Calculated properties

RuCo₅ (C2/m), (100) facet, 6.1 Å film / r2SCAN / net spin moment 1.67 μB per atom
CoNiO₄ (P2/m), isolated sheet, 3 layers / LDA / net spin moment 0.16 μB per atom
L12 Ni₃Fe, (111) facet, 4.1 Å film / PBE / net spin moment 1.21 μB per atom
HfCoSi (F-43m), (110) surface, 4.0 Å film / PBEsol / net spin moment 0.00 μB per atom
MnP, (001)-oriented film, about 9 Å thick, with Te for the outermost P / PW91 / net spin moment 1.01 μB per atom
Heusler MnNi2Sb (Fm-3m), (110) surface, 6.3 Å film / PBEsol / net spin moment 1.06 μB per atom
L10 NiFe (P4/mmm) / RPBE / net spin moment 1.63 μB per atom [experimental value: Fe0.5Ni0.5 (alloy, Fm-3m): saturation moment per atom = 1.56 μB (single crystal, 300 K, disordered, volume magnetization)]
α-MnTe (P63/mmc), (10-10) surface, 7.3 Å film / PBE (remark: not the ground state) / net spin moment 2.05 μB per atom
Heusler MnAu₂Al, (110) facet, 6.8 Å film / PBE / net spin moment 1.05 μB per atom
Fe₂NiO₃, (001)-oriented film, about 13 Å thick, with Cu for the outermost Fe / PBE / net spin moment 1.08 μB per atom
LaMnAs (P4/nmm), (100) facet, 4.0 Å film / PBEsol / net spin moment 0.31 μB per atom
CoPd (R3̄m) / PBE / net spin moment 1.08 μB per atom [experimental value: CoPd (phase not stated): saturation moment per atom = 1.16 μB]
Cr₂TiS₄ (C2/m), (001) facet, 15.8 Å film / r2SCAN / net spin moment 0.88 μB per atom
Fe₃Ni₂ (R3̄m), (101̄1) facet, 9.9 Å film / r2SCAN / net spin moment 2.04 μB per atom
CoAuSe₄ (P2₁/c), (010) facet, 12.0 Å film / PBE / net spin moment 0.09 μB per atom
CoAu3 (Pm-3m) / PBE (remark: not the ground state) / net spin moment 0.44 μB per atom